Simulation summary

At the BEEF-vdW on rev-vdW-DF2 geometries level, an ordered monolayer of the sulfonic acid C12H26O3S (R-SO3H → RSO3* + ½ H2, R = dodecyl) on bare Ru(0001) surface (molecules packed at 3.17 per nm², 1 to a cell) (remark: this kind of calculation missed its lab check; such changes were mostly too negative) shows a work function change upon coating of -2.29 eV.
At the LAK on r2SCAN geometries level, a hydroxyl's O at interstitial H (charge -1; with two electrons trapped on metals) in indium zinc oxide (amorphous, 2 In per 1 Zn) (remark: such values missed their lab check; a learned potential made the glass; most sites may ionize in a larger cell; some sites aren't minima in HSE06; most sites include a lasting rearrangement of the glass; most sites are probably less stable than at charge +1) shows a mean absolute ¹⁷O NQCC (C_Q) of 8 oxygen sites of 5.67 MHz, a 8-site minimum of the magnitude of C_Q = eQV_zz/h for O-17 of 4.90 MHz, a ¹⁷O NMR quadrupolar coupling magnitude abs(C_Q), highest of 8 sites of 6.79 MHz and a SD (1σ) of abs(C_Q) for ¹⁷O over 8 sites of 0.77 MHz.
According to HSE06 + Boltzmann transport with a constant mean free path, B2 MgPd (r2SCAN-optimized geometry) (remark: the same calculation in r2SCAN missed its lab check; the lattice has imaginary phonons at 295 K in one or more functionals) has a low-field Hall coefficient R0 at T = 295 K of -0.604 ×10⁻¹⁰ m³/C.
According to LDA, polar orthorhombic (Pca21) Hf0.5Zr0.5O2 (cell relaxed to zero stress, single Hf16Zr16O64 SQS, all units switched together through Pbcm, oxygen penetrating the cation planes) (remark: not checked against measurements) has a ferroelectric switching energy barrier of 148.3 meV per formula unit and a spontaneous polarization Ps (half the switched charge along c) of 66.7 μC/cm2.
At the r2SCAN ΔSCF on r2SCAN+rVV10 geometries level, a surface Hf atom (bonded to 6 O, and to Xe of the adsorbate; 1.9 Å below the adsorbate-free surface's top heavy atom) beside reacted XeF2 (split into Xe (on Hf) and 2 × F (on Hf)) on hydroxylated m-HfO2(-111) with terminal and bridging OH coverages of 2.3 and 2.3 nm⁻² (at a coverage of 0.76/nm²) (remark: its lab check passed, but had no case like this; its calibration, in a metal, may not carry over; other products may be lower; less sure for a transition metal in a compound) shows an EB(Hf 4f7/2) (adsorbate-free surface E_vac = 0, calibrated to one experimental line) of 21.39 eV.
At the LDA level, a rutile TiO2 supercell (12 formula units) containing 1 oxygen vacancy and 2 B substituting for Ti (stress-free P1 phase, most stable arrangement tested, ideal rutile frame with a ≤ b, single-domain state at fixed strain and 0 K) (remark: the same calculation in r2SCAN+rVV10 missed its lab check; the rutile cell is partly reconstructed; the rutile cell can't hold a distortion that may lower it; the cell is polar, so this may be a frozen ferroelectric's response; undoped rutile TiO2 comes out much too soft) shows a lowest principal static dielectric constant of 54.0, a median eigenvalue of the static permittivity tensor εs of 67.9 and a static relative permittivity εr (maximum principal value) of 69.5.
At the LAK on r2SCAN geometries level, a Zn atom (bonded to 3 O; 2.86 Å from the defect) at interstitial H (charge -1; as H on metal; nearest metals In at 1.9 Å, In at 1.9 Å, Zn at 2.9 Å, Ga at 3.1 Å and Zn at 3.7 Å) in amorphous InGaZnO4 (cooled at 270 K/ps) (remark: such values missed their lab check; a learned potential made the glass; usually not the lowest form at this charge) shows a QCC C_Q for Zn-67 of 48.4 MHz.
According to r2SCAN, an O atom (bonded to 4 In; 2.68 Å from the defect) at interstitial H (charge -1; as H on metal; nearest metals In at 1.8 Å, In at 1.9 Å, In at 3.2 Å, In at 3.3 Å and In at 3.4 Å) in non-crystalline In2O3 (remark: such values missed their lab check; a learned potential made the glass; usually not the lowest form at this charge; includes a lasting rearrangement of the glass; the sign means little, as η is near 1) has a ¹⁷O QCC (C_Q) of 1.70 MHz and an EFG asymmetry parameter η of 1.
At the HSE06 on r2SCAN geometries level, a Zn atom (bonded to 4 O; 3.38 Å from the defect) at interstitial H (charge +1; as a hydroxyl; nearest metals Zn at 2.3 Å, Zn at 2.5 Å, In at 2.7 Å, Ga at 2.9 Å and Ga at 3.0 Å) in amorphous indium gallium zinc oxide with an atomic ratio of In:Ga:Zn = 2:2:1 (remark: such values missed their lab check; a learned potential made the glass; includes a lasting rearrangement of the glass) shows a QCC C_Q for Zn-67 of 17.9 MHz.
At the r2SCAN level, amorphous ternary In-Sn-O oxide, In:Sn = 1:1 by atom count (remark: a learned potential made the glass; not checked against measurements) shows a fraction of O atoms with coordination number 2 of 1 %, a fraction of O atoms with coordination number 3 of 70 %, a fraction of O atoms with coordination number 4 of 28 % and a fraction of O atoms with coordination number 5 of 0 %.
At the ωB97M-V//ωB97X-D3(BJ) level, the RuCl2Br + Cl channel of gas-phase RuCl3Br dissociation (remark: not checked against measurements; a ground state's spin is unsure) shows a BDE(0 K) of 2.38 eV.
According to r2SCAN-D4//PBE0-D3(BJ), the gas-phase reaction Cd(NMe2)2 → Cd(NMe2) + NMe2 (remark: not checked against measurements) has a bond dissociation enthalpy at 298 K of 177.1 kJ/mol.
According to transition-state theory on rev-vdW-DF2//r2SCAN+rVV10, the etch step (*Si)(*SiH)2SiF + HCl(g) → (*Si)(*SiH)SiClF + *SiH2 (HCl breaking the Si-Si chain bond) on H-terminated Si(110) (one H per surface Si atom) (1.25 nm² supercell) (remark: r2SCAN+rVV10 missed its lab check on barriers) has a base-10 logarithm of the reaction rate in s⁻¹ per unoccupied site, starting from the gaseous reactant at 1 Torr and 25 °C of -20.2, a base-10 logarithm of the reaction rate in s⁻¹ per unoccupied site, starting from the gaseous reactant at 1 Torr and 250 °C of -10.2, a base-10 logarithm of the reaction rate in s⁻¹ per unoccupied site, starting from the gaseous reactant at 1 Torr and 600 °C of -4.8, a base-10 logarithm of the first-order rate constant in s⁻¹ for reaction of the adsorbed reactant at 25 °C of -14.2 and a base-10 logarithm of the first-order rate constant in s⁻¹ for reaction of the adsorbed reactant at 250 °C of -3.0.
According to LC-ωPBE-D3(BJ)/SMD//B3LYP-D4, the aqueous cleavage of the Si-O bond of Si(OH)2-O in the ring Si(OH)2O(Si(OH)2O)3 (a cluster model of SiO2) by OH⁻ (explicit solvation by 3 further H2O, 1 mol dm⁻³ etchant, by an associative mechanism) (remark: this method missed its lab check; the change with temperature is unreliable) has a common logarithm of the transition-state theory (TST) rate per bond per second in 1 molar etchant at 80 °C of 4.3.
According to TASK on r2SCAN geometries, Si3Ge (P-4m2) with As on 6.25% of the Ge sites (7.5×10²⁰ cm⁻³) (ordered alloy, periodic array of neutral dopants, at the undoped r2SCAN lattice, no spin-orbit coupling) (remark: the same calculation in HSE06 missed its lab check) has a conductivity effective mass along c (pristine host, rigid-band model, same electron density) of 0.404 mₑ and an optical effective mass perpendicular to the c axis (undoped host, rigid bands, same electron concentration) of 0.450 mₑ.
At the ωB97M-V//ωB97X-D3(BJ) level, Cl atom loss from gas-phase NbCl5(AsH3)⁻ to give NbCl4(AsH3)⁻ (remark: not checked against measurements; far from the other functionals) shows a D(0 K) of 3.36 eV.